Simulation summary

the reaction CH3CH2CH2CH2* → CH3CH2CHCH2* + H* on Mo(110) | harmonic transition-state theory on RPBE//rev-vdW-DF2 | log10 of the forward rate coefficient in s⁻¹ at 200 °C 10.5 | log10 of the forward rate coefficient in s⁻¹ at 300 °C 10.9 | log10 of the forward rate coefficient in s⁻¹ at 400 °C 11.3 | log10 of the site-normalized backward rate constant in s⁻¹ at unit coverages, 300 °C 7.5
loss of one H atom from adsorbed CH₃CH(CH₃)CH₃ to the Ru(101̄5) surface, leaving CH₃C(CH₃)CH₃* and H* | harmonic transition-state theory on RPBE//rev-vdW-DF2 (remark: the reactant is unbound in this method, so this means little) | log10 of the forward rate coefficient in s⁻¹ at 200 °C 6.1 | log10 of the forward rate coefficient in s⁻¹ at 300 °C 7.3 | log10 of the forward rate coefficient in s⁻¹ at 400 °C 8.1